DFT results

At the DFT (PBEsol) level, a tungsten dopant on a carbon site in 4H-CSi (P63mc) (4H phase, hexagonal carbon site, charge state 0, W displaced on relaxation as in a vacancy-interstitial pair) (remark: from a small supercell, whose images affect the defect strongly) shows a distance from W to Si (the 4th nearest Si among the neighbors of W and of its starting site) of 2.68 Å and a stretching force constant between W and Si (the 4th nearest Si among the neighbors of W and of its starting site) of 0.9 eV/Å².